Computed values

Calculations on an extra F atom in amorphous WSi2 (in one cell, at the highest saddle of the easiest endless path, with nearby atoms Si 1.76, Si 1.98, W 2.45 Å away, without zero-point energy) with RPBE on rescaled r²SCAN geometries (remark: not checked against measurements; a cell of the glass isn't fully settled; for H in metallic glasses such barriers are mostly above the measured ones; a learned potential made the glass) yield an energy barrier to permeation per permeating atom measured from gas-phase F2 of 0.23 eV and a diffusion barrier of 1.97 eV.
With RPBE on rescaled r²SCAN geometries, we obtain for an added oxygen atom in amorphous TiSi (in one cell, at the highest saddle of the easiest endless path, with nearby atoms Si 1.71, Ti 1.95, Ti 2.25, Ti 2.26, Ti 2.47 Å away, without zero-point energy) (remark: not checked against measurements; for H in metallic glasses such barriers are mostly above the measured ones; a learned potential made the glass) a permeation activation energy EP per atom relative to O2 gas in its triplet state of -1.49 eV and a diffusion barrier of 1.91 eV.
Calculations on an added fluorine atom in amorphous Ta2N (in one cell, at the highest saddle of the easiest endless path, with nearby atoms Ta 2.00, Ta 2.18, N 2.23, Ta 2.39, Ta 2.43 Å away, without zero-point energy) with RPBE on rescaled r²SCAN geometries (remark: not checked against measurements; for H in metallic glasses such barriers are mostly above the measured ones; a learned potential made the glass) yield an energy barrier to permeation per permeating atom measured from gas-phase F2 of -0.53 eV and a diffusion barrier of 2.25 eV.
With RPBE on rescaled r²SCAN geometries, we obtain for an extra H atom in amorphous Ti60Ni40 (mean over cells, without zero-point energy) (remark: the same calculation in r2SCAN missed its lab check on diffusion barriers; for H in metallic glasses such barriers are mostly above the measured ones; a learned potential made the glass) an energy barrier to permeation per permeating atom measured from gas-phase H2 of 0.03 eV and a diffusion barrier of 0.61 eV.